Computed values

C (carbon) (#227), O–vacancy pair (VC–OC), charge +1, spin 1/2, about Cs symmetry, nucleus: C with 4 C at 1.54 to 1.57 Å, 4.39 Å from the atom with the most spin, mean of 2 alike / HSE06 (remark: may be spin-contaminated) / carbon-13 contact hyperfine coupling -19.6 MHz / axial component b of the carbon-13 hyperfine tensor (A∥ = a + 2b) -3.35 MHz / Voronoi atomic spin population ρ -0.027 electrons / s contribution to the site's PAW-sphere spin magnetisation -0.003 electrons / p-orbital spin population in the atom's PAW sphere -0.018 electrons
4H-SiC (P63mc), Sc on Si's site next to interstitial O, 4H polytype, charge 0, spin 1/2, on the quasi-cubic site of Si, about Cs symmetry, nucleus: C with 4 Si at 1.88 to 1.89 Å, 2.87 Å from the atom with the most spin, mean of 2 alike / r²SCAN on HSE06 geometries (remark: in a test radical the isotropic part was over 25% off the all-electron value) / carbon-13 contact hyperfine coupling 23.1 MHz / axial component b of the carbon-13 hyperfine tensor (A∥ = a + 2b) 4.92 MHz